First-principles data

Compound	Space group	Functional	Result
Al3Zn4MgY2	P-4m2	r2SCAN	absorption of a small sphere in water (400 to 700 nm) 14 μm²/μm³; absorption of a small sphere in water (700 to 1350 nm) 5.9 μm²/μm³
In8Ca3	C2/m	r2SCAN	unscreened plasma energy of free electrons 5.30 eV; least unscreened plasma energy over polarisations 4.07 eV; lowest plasmon 11.35 eV; plasmonic quality −ε1/ε2 at 633 nm 0.44; sunlight absorbed by an opaque piece 29 %; daylight through a 10 nm film 19 %
Cs5(AsO4)F2	Amm2	r2SCAN+rVV10	mean electron effective mass 0.53 m_e
GeSi2O6	C2/c	r2SCAN	hole mass (at 9° from the normal to the bc plane) 2.1 m_e; hole mass (along b) 4.3 m_e; hole mass (at 9° from c) 5.2 m_e